DFT results

According to r2SCAN meta-GGA, a neutral vacant Pd site in tetragonal PdPtSi (space group P4/nmm) (supercell size: 24 atoms, reference: pure elements) has an E_f of 1.59 eV.

According to DFT (PBEsol), tetragonal NiNb₂ (space group I4/mcm) has a lowest optical phonon frequency at Γ (imaginary shown as negative) of 94.35 1/cm.

At the r2SCAN meta-GGA level, an Y dopant on a La site in tetragonal FeRuLaSi₂ (space group I4̄m2) (1/5 substitution) shows a cell parameter a of 4.127 Å, a c lattice constant of 9.860 Å, a mean dopant-site bond length (CN = 18) of 3.241 Å and a relative change in mean atomic volume of -1.743 %.

According to TM, hexagonal Ti₅Ge₃ (space group P6₃/mcm) has a density of states within about 0.4 eV of the Fermi energy of 0.727 states/eV per atom.

According to HSE06 hybrid DFT, monoclinic VTa₂O₆ (space group C2/m) has a cell parameter a of 9.880 Å, a b of 3.745 Å and a c lattice constant of 6.824 Å.

At the r2SCAN meta-GGA level, a neutral vacant Pt site in a sheet of Pt₂SnO₆ (27 atoms/cell) (remark: doubtful) shows a total magnetic moment per cell of 0.000 μ_B.

According to GW (G0W0@r2SCAN), a neutral vacant As site (next to 4 Al) in orthorhombic Al₃InP₂As₂ (space group Amm2) (32 atoms/cell) (remark: doubtful) has a calculated largest Eg near the Fermi energy of 0.458 eV.

At the DFT (PBEsol) level, the (11-20) surface of SrNiCuSi (space group R3m) (4.0 Å film) shows a WF of 3.46 eV.